Computed values

Crystal & Case & Functional & Remark & Gibbs energy of activation at 80 °C taken as the largest increase from the reactants or any preceding minimum [kJ mol⁻¹] & per-bond log10 TST rate (rate in s⁻¹) for 1 M etchant at T = 80 °C \\
\hline
the aqueous oxidation of the Si-C bond of Si(OSiH3)2(OH)-CH3 (a cluster model of a low-k organosilicate) by H2O2 & 3 further explicit waters, etchant at 1 mol/L, multistep oxidation & ωB97M-V/SMD//B3LYP-D4 & this method missed its lab check; the change with temperature is unreliable; probably too high, as this functional overestimates saddles with a long O-O bond & 186.4 & -14.7 \\